Computed values

Crystal	System	Functional	Remark	F 1s binding energy shift relative to F bonded to Si in gas-phase SiF4 [eV]
fluorinated monoclinic HfO2(-111), with 18.3 F per nm²	F atom (bonded to Si; one of 3 alike) of intact adsorbed SiF4, coverage 0.76 per nm²	HSE06 ΔSCF on r2SCAN+rVV10 geometries	not checked against measurements; the surface is metastable, as it has a lower form	-0.40